DFT results

r²SCAN gives a defect pair of a F atom occupying an O lattice site and a C atom occupying an O lattice site in monoclinic HfO₂ (space group No. 14) (most stable geometry for each charge state) (remark: the pair may not be bound; not checked against measurements) a relaxation volume at charge +4, Fermi level at the top of the valence band of -0.4 Å^3 and a defect relaxation volume in charge state +4 at EF = E_CBM of 3.0 Å^3.